| Compound | Space group | Method | O p contribution to the DOS at the Fermi level [%] |
|---|---|---|---|
| K2Cu3O6 | C2/m, No. 12 | DFT-r2SCAN | 72 |